DFT results

With DFT (r2SCAN), we obtain for O interstitial near the SiO2–Si(001) interface (2.8 Å into the Si from interface 1, bonded to 2 Si at charge 0) (remark: one site in one model; shallow levels aren't counted) an equilibrium charge state for any Fermi level position in the Si gap of 0.00 e.